Computed values

At the r²SCAN+U level, Mn2O6Sr3 (space group I4/mmm) (temperature: 600 K) shows a heat-carrier mean free path (median) of 9.0 nm, a median v_g of heat-carrying phonons of 3.4 km/s and a median relaxation time of heat-carrying phonons of 2.8 ps.
At the r²SCAN+rVV10 level, cubic antiperovskite IK3O (temperature: 300 K) shows a heat-carrier mean free path (median) of 3.2 nm, a median v_g of heat-carrying phonons of 1.8 km/s and a median relaxation time of heat-carrying phonons of 2.5 ps.
According to r²SCAN, gallium selenite (space group P63/m) (temperature: 600 K) has a heat-carrier mean free path (median) of 29 nm, a median v_g of heat-carrying phonons of 2.8 km/s and a median relaxation time of heat-carrying phonons of 9.0 ps.
At the r²SCAN level, Al12W (space group Im-3) (temperature: 600 K) shows a heat-carrier mean free path (median) of 10 nm, a median v_g of heat-carrying phonons of 3.5 km/s and a median relaxation time of heat-carrying phonons of 2.7 ps.
According to r²SCAN, clinopyroxene CaGe2MgO6 (temperature: 300 K) has a heat-carrier mean free path (median) of 26 nm, a median v_g of heat-carrying phonons of 3.3 km/s and a median relaxation time of heat-carrying phonons of 7.3 ps.
According to r²SCAN+rVV10, GdNaSe2 (space group R-3m) (temperature: 600 K) has a heat-carrier mean free path (median) of 9.5 nm, a median v_g of heat-carrying phonons of 1.8 km/s and a median relaxation time of heat-carrying phonons of 5.5 ps.
According to r²SCAN, CuS3ScSr (space group Cmcm) (temperature: 600 K) has a heat-carrier mean free path (median) of 6.8 nm, a median v_g of heat-carrying phonons of 2.8 km/s and a median relaxation time of heat-carrying phonons of 2.9 ps.
At the r²SCAN level, As2CuLa2MnO2 (space group P-4m2) (temperature: 300 K) shows a heat-carrier mean free path (median) of 24 nm, a median v_g of heat-carrying phonons of 2.3 km/s and a median relaxation time of heat-carrying phonons of 12 ps.